Calculated properties

DFT-r2SCAN predicts that As-site C at the Ga core of the vacancy-type Frank partial dislocation in AsGa (space group F4̄3m) (b = 1/3⟨111⟩, line direction ⟨110⟩, stacking fault on (111), lowest-energy core structure found, one defect per 16.0 Å of dislocation line) (remark: not checked against measurements; includes the potential of a charged line, which depends on the cell) has a +1/-1 charge-state transition energy at the dislocation core, referenced to the bulk valence band edge of 0.23 eV.
DFT-r2SCAN gives potassium interstitial at the 90° Shockley partial in Si (space group Fd3̄m) (Burgers vector 1/6⟨112⟩, line along ⟨110⟩, glide plane (111), core structure: glide set, with the single-period reconstruction, one defect per 15.4 Å of line) (remark: not checked against measurements) a (+1/-1) transition level above the bulk valence band maximum for the defect in bulk material of 0.56 eV.
HSE06 on r2SCAN geometries gives Cu on Si's site at the threading edge (a-type) dislocation in SiC (space group P63mc) (4H polytype, Burgers vector 1/3⟨11-20⟩, line along [0001], glide plane (1-100), lowest core structure found, one defect per 10.1 Å of line) (remark: not checked against measurements) a (-2/-3) transition level above the bulk valence band maximum for the defect in bulk material of 2.74 eV.